Computed values

Crystal & Symmetry & Theory & Result \\
\hline
hexagonal Y$_{3}$Rh$_{9}$Si$_{2}$Bi$_{3}$ & P$\bar{6}$2m & r2SCAN & average Bader volume per Y atom 14.3 Å3; average Bader volume per Rh atom 19.2 Å3; average Bader volume per Si atom 11.6 Å3; average Bader volume per Bi atom 20.6 Å3 \\
monoclinic CuCaTeO$_{5}$ & C2/c & r2SCAN+U & average Bader volume per Ca atom 12.3 Å3; average Bader volume per Cu atom 11.1 Å3; average Bader volume per Te atom 8.5 Å3; average Bader volume per O atom 13.6 Å3 \\
monoclinic GaMnLa$_{2}$O$_{6}$ & P2$_{1}$/c & r2SCAN+U & average Bader volume per La atom 17.4 Å3; average Bader volume per Mn atom 7.6 Å3; average Bader volume per Ga atom 6.8 Å3; average Bader volume per O atom 11.9 Å3 \\
α-WLa$_{2}$O$_{6}$ & - & r2SCAN & average Bader volume per La atom 18.4 Å3; average Bader volume per W atom 9.0 Å3; average Bader volume per O atom 14.8 Å3 \\
hexagonal Al$_{3}$NiSc$_{2}$ & P6$_{3}$/mmc & r2SCAN & average Bader volume per Sc atom 12.2 Å3; average Bader volume per Ni atom 24.3 Å3; average Bader volume per Al atom 17.0 Å3 \\
monoclinic V$_{5}$Se$_{4}$ & C2/m & r2SCAN & average Bader volume per V atom 11.7 Å3; average Bader volume per Se atom 26.8 Å3 \\
hexagonal Co$_{3}$Zr$_{2}$Ge & P6$_{3}$/mmc & r2SCAN & average Bader volume per Zr atom 13.6 Å3; average Bader volume per Co atom 13.9 Å3; average Bader volume per Ge atom 15.8 Å3 \\
MnRhPt3 & Cmcm & r2SCAN & average Bader volume per Mn atom 9.6 Å3; average Bader volume per Rh atom 14.5 Å3; average Bader volume per Pt atom 16.5 Å3 \\
Zr4Ag5 & I4/mmm & r2SCAN & average Bader volume per Zr atom 17.6 Å3; average Bader volume per Ag atom 21.6 Å3 \\
orthorhombic perovskite RhSmO$_{3}$ & - & r2SCAN & average Bader volume per Sm atom 14.3 Å3; average Bader volume per Rh atom 11.6 Å3; average Bader volume per O atom 11.1 Å3 \\
monoclinic Pt$_{4}$PdMg & P2$_{1}$/m & r2SCAN & average Bader volume per Mg atom 5.0 Å3; average Bader volume per Pd atom 16.2 Å3; average Bader volume per Pt atom 17.6 Å3 \\
hexagonal Pt$_{3}$Ca$_{2}$Si & P6$_{3}$/mmc & r2SCAN & average Bader volume per Ca atom 12.4 Å3; average Bader volume per Pt atom 22.7 Å3; average Bader volume per Si atom 14.4 Å3 \\
tetragonal RhCoFe & I4mm & r2SCAN & average Bader volume per Fe atom 10.4 Å3; average Bader volume per Co atom 11.2 Å3; average Bader volume per Rh atom 15.9 Å3 \\
rhombohedral Ca$_{2}$SrBa$_{4}$ & R$\bar{3}$m & r2SCAN & average Bader volume per Ba atom 52.6 Å3; average Bader volume per Sr atom 53.9 Å3; average Bader volume per Ca atom 62.3 Å3 \\
V2CoIr & P4/mmm & r2SCAN & average Bader volume per V atom 9.6 Å3; average Bader volume per Co atom 12.4 Å3; average Bader volume per Ir atom 19.3 Å3 \\
tetragonal AuRb$_{5}$Br$_{4}$ & I4/mmm & r2SCAN+rVV10 & average Bader volume per Rb atom 29.6 Å3; average Bader volume per Au atom 52.2 Å3; average Bader volume per Br atom 49.0 Å3 \\